Simulation summary

## BiAl2AsO6 in P-3
r2SCAN+rVV10 results
shear modulus: 34.4 GPa
Young's modulus: 84.5 GPa

## Cu(OH)F in Pna21
DFT-r2SCAN results
largest atomic moment: 0.68 μB
magnetisation: 0.00 T
lead of parallel spins over the best other order: -15 meV per magnetic atom